DFT results

LAK run on Sn2SSe (R-3m), R-3m order with 12% unlike pairs (remark: doubtful: it includes the strain energy of another functional's geometry) finished: formation energy = -0.29 eV atom⁻¹
PBE run on SnSiO4 (Pnc2) finished: formation energy = -1.96 eV atom⁻¹
r2SCAN run on WMoSTe3 (P3m1) (remark: doubtful: it includes the strain energy of another functional's geometry) finished: formation energy = -0.33 eV atom⁻¹
WC run on SnTiPb2O6 (P4mm) (remark: doubtful: it includes the strain energy of another functional's geometry) finished: formation energy = -1.89 eV atom⁻¹
PBEsol run on Al3Ga2InN6 (P3m1) finished: formation energy = -0.90 eV atom⁻¹
PET-OMat-S (machine-learned potential) run on VLi2Se2 (P-4m2) finished: formation energy = -0.84 eV atom⁻¹
PET-OMat-S (machine-learned potential) run on ordered HgS0.6Te0.4 (I-4m2) finished: formation energy = -0.12 eV atom⁻¹
PET-MAD-S 1.6 (machine-learned potential) run on GaIn3N2As2 (Pmm2) finished: formation energy = -0.08 eV atom⁻¹
LDA run on SrGa2In2 (Imm2) (remark: doubtful: it includes the strain energy of another functional's geometry) finished: formation energy = -0.35 eV atom⁻¹
PBE run on Sc2YN3 (P-3m1) finished: formation energy = -1.82 eV atom⁻¹
LDA run on PbSnSSe (Pmc2_1) finished: formation energy = -0.54 eV atom⁻¹
PET-MAD-S 1.6 (machine-learned potential) run on Y3AlN4 (Cmmm), Imma order finished: formation energy = -1.64 eV atom⁻¹